DFT results

* anatase (TiO2), N_O-Mg_Ti associate, q = 0, point group C1: HSE06 at r²SCAN's lattice N-O bond distance at the defect site 1.353 Å